Computed values

With PET-OMat-S (machine-learned potential), we obtain for GeSb2Se2Te2 (space group R-3m) (-2% biaxial strain in the (10-10) plane) (remark: without LO-TO splitting) a maximum zone-center phonon frequency (no LO-TO splitting) of 173 cm⁻¹.

Calculations on BiIn₄Sb₃ (space group I4mm, No. 107) (at p = 1.5 GPa) with MACE-MPA-0 (machine-learned potential) (remark: without LO-TO splitting) yield a maximum zone-center phonon frequency (no LO-TO splitting) of 142 cm⁻¹.

With HSE12s, we obtain for TiAs (space group P-6m2) (remark: without LO-TO splitting) a maximum zone-center phonon frequency (no LO-TO splitting) of 259 cm⁻¹.

Calculations on In₄Ni₃Pd (space group Im-3m, No. 229) with HSE12 (remark: without LO-TO splitting) yield a maximum zone-center phonon frequency (no LO-TO splitting) of 207 cm⁻¹.